[r2SCAN meta-GGA] Y2ScAlO6 in P-6m2, no. 187: elastic stiffness constant C13 = 128.9 GPa, elastic stiffness constant C33 = 261.5 GPa, elastic stiffness constant C44 = 105.9 GPa
[DFT-LDA] ZrVSe4 in Pc: DOS near E_F (about ±0.4 eV) = 0.386 states/eV per atom, spin polarisation near the Fermi level = 69.87 %, largest on-site spin moment = 1.465 μB
[GW (G0W0 from PBEsol)] BiSb3Se4Te2 in Pm, no. 6: calculated minimum direct band gap = 0.441 eV
[r²SCAN+D3(BJ)] Na2LiSbO4 in P-6m2, no. 187, (0001) biaxial strain, ε = +0.5%: calculated band-gap energy = 0.00 eV